DFT results

the monoclinic GaB15As8P8 (001) surface (C2) was studied in r2SCAN meta-GGA (remark: may be polar), where its E_surf equals 1.86 J m⁻².

the monoclinic MgTi11O20 (010) surface (Cm) was studied in r2SCAN+U, where its anion-site hydrogen adsorption energy ΔE_ads equals 0.38 eV.

tetragonal BeIn2SiN4 (I-42m) was studied in HSE06 hybrid DFT, where its calculated energy gap equals 2.51 eV.

the monoclinic HfZr4O (21-1) surface (C2/c) was studied in r2SCAN+rVV10, where its E_surf equals 2.20 J m⁻².

monoclinic TlSb15Br48 (Cm) was studied in HSE06+D3, where its calculated energy gap equals 2.91 eV.

orthorhombic CdZnSeS (I2_12_12_1) was studied in r2SCAN meta-GGA, where its D_calc equals 5.03 g/cm^3, its energy relative to competing phases equals 35 meV atom⁻¹ and its cohesive energy (E_coh) equals 2.84 eV per atom.

the rhombohedral Zr6AlO (3-2-12) surface (R-3) was studied in r2SCAN meta-GGA (remark: on (3−2−12), next to Zr), where its H2 dissociation barrier relative to the adsorbed molecule at the r2SCAN level equals 0.10 eV and its ETS(H2 dissociation, r²SCAN) equals -0.36 eV.

Th5AsS4 (Immm) was studied in r2SCAN meta-GGA, where its D_calc equals 9.36 g/cm^3, its energy relative to competing phases equals 9 meV atom⁻¹, its cohesive energy (E_coh) equals 6.38 eV per atom and its Fermi-level density of states equals 0.62 per eV per atom.

Within r2SCAN meta-GGA, half-Heusler ThRhSb is found to have a D_calc of 10.07 g/cm^3, an energy relative to competing phases of -118 meV atom⁻¹ and a cohesive energy (E_coh) of 5.82 eV per atom.

The (112) surface of NbCuSi2 (P4/nmm) was studied in r2SCAN meta-GGA, where its workfunction equals 4.68 eV.

trigonal Sc2Pd3Sn (P-3m1) was studied in r2SCAN meta-GGA, where its formation energy per atom equals -0.89 eV per atom.

Interstitial N in Zn2SiO4 (I-42d) was studied in the study of a defect (r2SCAN, against HSE06's band edges), where its ΔHf of the defect at EF = E_VBM + Eg/2 in its most favorable growth limit equals 5.45 eV and its ΔEf of the interstitial (EF at mid-gap, μ of the pure element) equals 4.42 eV.

the monoclinic AgAs2 (010) surface (C2/c) was studied in RPBE (remark: relaxed again to a volume 8% larger than its try's), where its ΔE_COOH* (RPBE) equals -0.10 eV, its ΔE_HCOO* (RPBE) equals -0.22 eV and its E_ads(COOH) − E_ads(HCOO) (RPBE) equals 0.122 eV.

Within HSE06 with spin-orbit coupling where it matters, at 300 K, triclinic In3TaO7 (P-1) is found to have a m*_DOS,e (HSE06) of 0.31 m0.

Within r2SCAN meta-GGA, the triclinic Rb2MgWO2(PO4)2 (010) surface (P1) is found to have an adsorption energy for NH3 bound to a cationic metal or metalloid centre of -1.66 eV.

Within r2SCAN+rVV10, orthorhombic Th3SiBi2 (Fddd) is found to have a formation energy per atom of -0.81 eV per atom.

Within r2SCAN meta-GGA, a neutral O vacancy in CuMg4O5 (I4/mmm) (O-rich) is found to have a defect formation energy of 2.49 eV.

CaAsP2 (P-1) was studied in r2SCAN meta-GGA, where its G equals 33 GPa and its E-modulus equals 82 GPa.

The (101) surface of chalcopyrite ZnSnAs2 (I-42d) was studied in r2SCAN+rVV10, where its E_surf equals 0.80 J m⁻².

orthorhombic CaU2O6 (Immm) was studied in r2SCAN meta-GGA, where its maximum local magnetic moment equals 0.87 μB, its magnetization equals 0.00 T and its energetic preference for ferromagnetism over the lowest-lying alternative ordering equals -3 meV per magnetic atom.

rhombohedral Er2InTe (R-3m) was studied in r2SCAN meta-GGA (remark: 4f moments left out), where its net spin moment equals 0.00 Bohr magnetons per atom.

alpha-germanium(II) sulfide was studied in r2SCAN+rVV10, where its D_calc equals 4.12 g/cm^3, its energy relative to competing phases equals 20 meV atom⁻¹ and its cohesive energy (E_coh) equals 3.85 eV per atom. Experimentally, it has a density of 4.24 g/cm³ (orthorhombic, single crystal, calculated from X-ray cell) and a cohesive energy of 715 kJ/mol (heats of formation).

Within r2SCAN+rVV10, orthorhombic Cu3InBi2 (Cmcm) is found to have a D_calc of 10.00 g/cm^3, an energy relative to competing phases of 110 meV atom⁻¹, a cohesive energy (E_coh) of 3.27 eV per atom and a Fermi-level density of states of 0.30 per eV per atom.

The (111) surface of Sr4GaSb (Pnma) was studied in r2SCAN+rVV10, where its workfunction equals 2.50 eV.

Within r2SCAN meta-GGA, the D03 Fe3Ga (211) surface is found to have a workfunction of 4.25 eV.

tetragonal Pt9Zn2Sb (P4/mmm) was studied in r2SCAN meta-GGA, where its volume equals 15.4 Å³/atom.

Within r2SCAN meta-GGA, monoclinic CuScW2O8 (C2/c) is found to have a formation energy per atom of -2.43 eV per atom.

NaCuZrS3 (Cmcm) was studied in HSE06 hybrid DFT, where its net spin moment equals 0.00 Bohr magnetons per atom.

cubic Ti3Zn3C (Fd-3m) was studied in r2SCAN meta-GGA, where its formation energy E_f of the most favorable swap defect between two different elements equals 3.19 eV.

cubic Ni2GaO4 (Fd-3m) was studied in GGA-PBEsol, where its formation energy per atom equals -1.17 eV per atom.

the orthorhombic Sc4NiGe8 (102) surface (Pmm2) (spin-unpolarized) was studied in r2SCAN meta-GGA, where its E_surf equals 1.15 J m⁻².

Within r2SCAN meta-GGA, the orthorhombic AgMg2GaSe4 (110) surface (Pmn2_1) (remark: about 0.3 eV less on a face of like energy) is found to have a semilocal ionisation potential IP = E_vac − EV of 6.10 eV and an EA (semi-local DFT) of 4.03 eV.